{"formula": "trigonal ScCuTe2", "sg": "#156", "case": "(11-20) face, 6.3 Å film", "xc": "GGA-PBE", "electron affinity (EA) [eV]": 4.38}
{"formula": "tetragonal InAlN2", "sg": "#122", "case": "(110) face, 8.3 Å film", "xc": "GGA-PBE", "electron affinity (EA) [eV]": 4.27}
{"formula": "cubic Cs2GeCl6", "sg": "#225", "case": "(111) face, 17.1 Å film", "xc": "LDA", "electron affinity (EA) [eV]": 4.69}
{"formula": "LiBC", "sg": "P63/mmc", "case": "(11-20) surface, 8.2 Å film", "xc": "r²SCAN", "electron affinity (EA) [eV]": 3.24}